Calculated properties

| Formula | Symmetry | measured | Functional | Result |
|---|---|---|---|---|
| monoclinic V7WO16 | Cm, #8 | - | r2SCAN+U fit to orders | spin-wave bandwidth (total-energy mapping method) 176 meV; Curie–Weiss temperature ΘCW from exchange parameters fitted to magnetic orderings 210 K; mean-field Curie temperature from energy mapping 234 K; spin-wave stiffness constant from a fit to the energies of magnetic configurations 123 meV Å² |
| orthorhombic CrSeI | Pmmn, #59 | - | r2SCAN+rVV10 fit to orders | spin-wave bandwidth (total-energy mapping method) 92 meV; Curie–Weiss temperature ΘCW from exchange parameters fitted to magnetic orderings 376 K; MFA critical temperature from a fit to different magnetic orderings 376 K |
| GdBrCl | Pm | - | r2SCAN+rVV10 fit to orders | spin-wave bandwidth (total-energy mapping method) 80 meV; Curie–Weiss temperature ΘCW from exchange parameters fitted to magnetic orderings 704 K; MFA critical temperature from a fit to different magnetic orderings 751 K |
| monoclinic BiMnO3 | P21/c, #14 | BiMnO3 (monoclinic distorted perovskite): Curie-Weiss temperature 110 K (magnetic susceptibility) | r2SCAN+U fit to orders | spin-wave bandwidth (total-energy mapping method) 186 meV; Curie–Weiss temperature ΘCW from exchange parameters fitted to magnetic orderings 578 K; mean-field Curie temperature from energy mapping 642 K; spin-wave stiffness constant from a fit to the energies of magnetic configurations 201 meV Å² |